Computed values

Q: What does RPBE ΔSCF on r2SCAN+rVV10 geometries give for a Si atom (in H6NSi3; bonded to 2 H and N, and to 2 Mo of the surface; one of 3 alike) of reacted trisilylamine (split into H7NSi3 (on Mo) and 2 × H (on Mo)) on adsorbate-free Mo (110) facet (coverage 0.89 per nm²) (remark: not checked against measurements; other products may be lower)?
A: The vacuum-referenced Si 2p3/2 BE shift (adsorbate-free substrate's work function added) from the gas-phase SiH3(NSi2H6) value for Si with bonds to 3 H and N is -2.54 eV.

Task: estimate the PW6B95-D3(BJ)//ωB97X-D3(BJ) result for the abstraction VCl4(g) + H(g) → VCl3(g) + HCl(g) (remark: the same calculation in ωB97M-V missed its lab check on transition metals' reaction enthalpies).
Answer: ΔH_rxn at 298 K -144.1 kJ mol⁻¹

Task: estimate the RPBE//rev-vdW-DF2 result for the reaction AlI* + H* → Al* + HI* on Al/Ni-terminated NiAl(110) (remark: only an estimate, as no saddle converged).
Answer: barrier height from the separately adsorbed reactants 2.25 eV

Task: estimate the ωB97M-V//ωB97X-D3(BJ) result for the gas-phase dissociative ionization e⁻ + V(NEtMe) → V + NEtMe⁺ (rearranged) + 2 e⁻ (remark: not checked against measurements; a ground state's spin is unsure).
Answer: reaction threshold energy from thermochemistry at 0 K 7.94 eV

Task: estimate the harmonic transition-state theory on rev-vdW-DF2 result for the transfer of one hydrogen atom from adsorbed Mo(NH)(CO)2 to the Mo/N-terminated β-Mo2N(001) surface to leave adsorbed MoN(CO)2 (remark: this method missed its lab check on barriers).
Answer: log10 k_fwd (s⁻¹) at 200 °C 4.8, log10 k_fwd (s⁻¹) at 300 °C 6.3, log10 k_fwd (s⁻¹) at 400 °C 7.3 and log10 of the reverse rate constant in s⁻¹ at 300 °C, per site at unit coverages 5.0

Task: estimate the B2GP-PLYP-D3(BJ)//ωB97X-D3(BJ) result for the H⁻ + C2F4⁺ ion-pair channel of gas-phase CHF2CF2 under electron impact (parent molecule: 1,1,2,2-tetrafluoroethyl radical) (remark: not checked against measurements).
Answer: reaction threshold energy from thermochemistry at 0 K 11.49 eV

Q: What does ωB97X-D3(BJ) give for gaseous Ge(allyl)2⁻ (doublet, rearranged, anion of: bis(allyl)germanium)?
A: The ZPVE is 3.780 eV.

Task: estimate the PBE0-D3(BJ)//ωB97X-D3(BJ) result for the gas-phase dissociative electron attachment e⁻ + HfCl2Br → HfClBr⁻ + Cl (remark: not checked against measurements).
Answer: reaction threshold energy from thermochemistry at 0 K 3.92 eV

Q: What does HSE06+D3(BJ)//r2SCAN+rVV10 give for a 4-atom Cu cluster on monolayer 1T-SnS2 (lowest form found, unreacted with the surface) (remark: the same calculation in r2SCAN+rVV10 missed its lab check; rests on an intact structure that is metastable against reacting with the surface; the flat form isn't level)?
A: The energy gain per atom on clustering of isolated adatoms (positive if clustering is favourable) is -0.24 eV, the binding energy per atom relative to free atoms (positive = bound) is 2.43 eV and the ΔE of fission into supported clusters of size 2 and 2 is -0.52 eV.

Task: estimate the scalar-relativistic r2SCAN result for an isolated Mg⁰–Pt⁰ atom pair (lowest electronic state found).
Answer: relative energy E_rel of the second-lowest vs. the lowest electronic configuration found at 1.3 Å 0.49 eV, relative energy E_rel of the second-lowest vs. the lowest electronic configuration found at 1.4 Å 0.96 eV, relative energy E_rel of the second-lowest vs. the lowest electronic configuration found at 2 Å 0.81 eV and relative energy E_rel of the second-lowest vs. the lowest electronic configuration found at 2.2 Å 0.36 eV

Q: What does DFT (PBEsol) give for Co-doped Σ5 (310)[001] symmetric tilt grain boundary in fcc Rh (1.09 solute atoms per nm²) (remark: the same calculation in r2SCAN missed its lab check)?
A: The segregation energy at the most stable site, relative to the most stable site in bulk Rh (negative = bound) is -0.19 eV.

Task: estimate the rev-vdW-DF2 result for AlH adsorbed on Al-terminated Al3Ta(110) (remark: this method missed its lab check).
Answer: formation energy with respect to solid Al and gas-phase H2 0.42 eV

Task: estimate the r2SCAN+rVV10 result for ZrO2 (polar orthorhombic Pca2₁) doped with La on 6.25% of the cation sublattice and charge-balanced by vacancies on 1.56% of O sites ((111) film at -2% biaxial strain, one quasi-random Zr30La2O63 cell, single domain, axis 1 the long one and 3 along the polarization as counted from fluorite) (remark: not checked against measurements).
Answer: elastic stiffness constant C44 80 GPa, elastic stiffness constant C55 77 GPa and elastic stiffness constant C66 108 GPa

Task: estimate the optB88-vdW//PBE0-D3(BJ) result for the gas-phase reaction Rh(acac)3 → Rh(acac)2 + acac (acac: acetylacetonate) (remark: not checked against measurements).
Answer: enthalpy of reaction at 298 K 305.7 kJ mol⁻¹

Task: estimate the RPBE//r2SCAN+rVV10 result for the reaction Ni* + Cl* + NH3(g) → Ni(NH2)* + HCl(g) at a top Ni atom (originally bonded to 5 Cl) on NiCl2 (10-14) surface (1.44 nm² cell) (remark: not checked against measurements).
Answer: reaction energy of the ligand's uptake 0.65 eV

Q: What does DFT (PBEsol) give for Si substituting for W at the coincidence interface of tetragonal WSi2(110) with N-terminated TiN(111) (one antisite atom per 0.71 nm², matched at 4:9 surface cells, rotated by 0.2°, TiN strained by 1.2% and 0.4%) (remark: the same calculation in r2SCAN missed its lab check; an idealized interface, with no sites tried inside the TiN)?
A: The Rice–Wang change in the work of separation per antisite atom on the TiN fracture surface (negative if embrittling) is -2.95 eV.